Q: What does harmonic transition-state theory on r²SCAN+rVV10//rev-vdW-DF2 give for dissociation of adsorbed CHOH into HCO* and H* on Al-terminated θ-CuAl2(001) (remark: the same calculation in rev-vdW-DF2 missed its lab check on barriers)?
A: The log10(kf/s⁻¹) at 200 °C is 5.9, the log10(kf/s⁻¹) at 300 °C is 7.1, the log10(kf/s⁻¹) at 400 °C is 8.0 and the 300 °C reverse rate constant per site at unit coverages, log10(k/s⁻¹) is 3.7.

Q: What does transition-state theory on RPBE//r²SCAN+rVV10 give for the reaction O-SiMe2(NMe2)* + H2O2 → O-SiMe(NMe2)(OMe)* + H2O (oxidant's insertion; following O-H* + SiMe2(NMe2)2 → O-SiMe2(NMe2)* + HNMe2; the grafted Si is bonded to one O of the surface) on α-cristobalite SiO2(101) with 4.9 single silanols per nm² (1.63 nm² cell) (remark: not checked against measurements; a structure isn't fully relaxed)?
A: The lg(r/s⁻¹) per free surface site, gas → TS, 1 Torr, 100 °C is -19.9, the lg(r/s⁻¹) per free surface site, gas → TS, 1 Torr, 200 °C is -15.3, the lg(r/s⁻¹) per free surface site, gas → TS, 1 Torr, 300 °C is -12.3, the lg(r/s⁻¹) per free surface site, gas → TS, 1 Torr, 400 °C is -10.2 and the log10 of the rate constant in s⁻¹ from the adsorbed state at 100 °C is -10.2.

Q: What does LC-ωPBE give for a two-Si-backed N dangling-bond trap near Si3N4 on polar-face GaN (5.5 Å into the amorphous Si3N4 from interface 1, the Ga face, (0001), of GaN against Si3N4, total charge 0, reaction: N• + H2 → N-H + H) (remark: one path at one site in one model; an end point may not be fully relaxed; the path dips below its end; not checked against measurements)?
A: The final-state energy relative to the isolated neutral dangling bond and gas-phase H2 is -0.05 eV.

Q: What does B2GP-PLYP-D3(BJ)//ωB97X-D3(BJ) give for the electron-induced cleavage of a free FeH2(CO)2 molecule into neutral FeH2(CO), the CO⁺ fragment ion and 2 outgoing electrons (remark: not checked against measurements; a ground state's spin is unsure)?
A: The thermodynamic threshold (T = 0 K) is 15.67 eV.

Q: What does HSE06 (partly with r²SCAN force constants) + T-matrix and Boltzmann transport give for substitutional Br on the O site (Br_O) in sapphire (Al2O3) (charge state +1, free-carrier scattering neglected, defect concentration 1 × 10²⁰ cm⁻³) (remark: the same calculation in r2SCAN missed its lab check on dopants that give free carriers; the defect's scattering is probably a little low)?
A: The lattice thermal conductivity perpendicular to the c axis at 300 K is 27.1 W/m-K and the c-axis lattice thermal conductivity κL at 300 K is 28.0 W/m-K.

Q: What does PBEsol on HSE06 geometries give for interstitial C (C_i) in 4H-SiC in P6_3mc, #186 (4H polytype, charge -1, spin 1/2, about Cs symmetry, nucleus: C with 1 C at 1.43 Å and 3 Si at 1.78 to 2.03 Å, part of the defect, 1.43 Å from the atom with the most spin)?
A: The A_iso(¹³C) is -5.41 MHz, the anisotropic ¹³C HFC A_aniso (A∥ = A_iso + 2A_aniso) is 11.1 MHz and the local spin population from Voronoi analysis is 0.094 electrons.

Q: What does transition-state theory on r²SCAN+rVV10 give for tetrakis(ethylmethylamido)hafnium adsorbed on a full inhibitor layer of pyridine (bound by pyridine → pyridine*; 2.5 per nm²) on clean ruthenium (0001) surface (cell footprint 1.57 nm², gas pressure set to 10 Pa) (remark: not checked against measurements; the inhibitors move aside, over an unknown barrier; with estimated vibrations)?
A: The log10 of the equilibrium fractional coverage of the molecular (non-dissociated) precursor state at 250 °C, ignoring its reactions is -14.5.

Task: estimate the DFT-r2SCAN result for an O atom (bonded to 4 In; 3.25 Å from the defect) at an O vacancy holding two H (charge 0; as two H on metals; the missing O was bonded to 4 In; nearest metals In at 2.0 Å, In at 2.2 Å, In at 2.3 Å, In at 2.6 Å and In at 3.7 Å) in amorphous In2O3 (remark: such values missed their lab check; a learned potential made the glass; the sign means little, as η is near 1).
Answer: ¹⁷O C_Q -1.97 MHz and electric field gradient asymmetry parameter 0.90